barium strontium oxide Ba3SrO3 in R3m, rhombohedral by MACE-MPA-0 (machine-learned potential) -> bulk modulus 25 GPa
titanium gallium nitride Ti3GaN in P4/mbm, tetragonal by PET-OMat-S (machine-learned potential) -> bulk modulus 157 GPa
VB2F8 in C2/m, monoclinic by MACE-MPA-0+D3(BJ) (machine-learned potential) (remark: doubtful: it relaxed to a cell whose proportions differ from the given one's by over 8%) -> bulk modulus 25 GPa
HgCsFCl2 in P21/m, monoclinic by DFT-PBEsol -> bulk modulus 14 GPa
FeMn2CoNi8 in P-31m by DFT-PBEsol -> bulk modulus 187 GPa
Nb2FeNiSn2 intermetallic in I-42d, tetragonal by DFT-PBEsol -> bulk modulus 167 GPa
MgPd5Zn2 intermetallic in I4/mmm, tetragonal by DFT-PBEsol -> bulk modulus 157 GPa
lanthanum iron aluminum silicide La3FeAl3Si2 in P-62m, hexagonal by PET-OMat-S (machine-learned potential) -> bulk modulus 76 GPa
CaAlAsO in P63mc by DFT-PBEsol -> bulk modulus 72 GPa
YPdBi2 intermetallic in P4/nmm, tetragonal by PET-OMAD-S (machine-learned potential) -> bulk modulus 70 GPa
Ta2TeSe2 in Pm, monoclinic by PET-OMat-S (machine-learned potential) -> bulk modulus 32 GPa
HgZn3S2Se2 in C2, monoclinic by MACE-MPA-0 (machine-learned potential) -> bulk modulus 57 GPa
RhNiCu2 intermetallic in C2/m, monoclinic by SevenNet-l3i5 (machine-learned potential) -> bulk modulus 185 GPa
Ir4Pt2Al3Co3 intermetallic in I4/mmm, tetragonal by DFT-r2SCAN (remark: doubtful: it relaxed to a cell whose proportions differ from the given one's by over 8%) -> bulk modulus 234 GPa
MoIr2Rh4Ga intermetallic in P4/mmm, tetragonal by DFT-HSE06 -> bulk modulus 300 GPa
Pt4Zn3Au in Fmm2 by DFT-PBEsol -> bulk modulus 198 GPa
Co4Ca2Ge3P in P4mm, tetragonal by DFT-PBEsol -> bulk modulus 104 GPa
WMoSi2 in P4mm by PET-OMat-S (machine-learned potential) -> bulk modulus 225 GPa
zirconium oxide Zr3O2 in R-3c, rhombohedral by MACE-MPA-0 (machine-learned potential) -> bulk modulus 187 GPa
Zr5NO2 in C2/c, monoclinic by DFT-PBEsol -> bulk modulus 187 GPa
Al2AgNa3B2S8 in C2, monoclinic by MACE-MPA-0 (machine-learned potential) -> bulk modulus 52 GPa
Co4Cu intermetallic in I4/m, tetragonal by SevenNet-l3i5 (machine-learned potential) -> bulk modulus 209 GPa
La4RuCu2Au intermetallic in Pmm2, orthorhombic by DFT-PBEsol -> bulk modulus 64 GPa
Ni5PtAl2 intermetallic in I4/mmm, tetragonal by PET-OMat-S (machine-learned potential) -> bulk modulus 189 GPa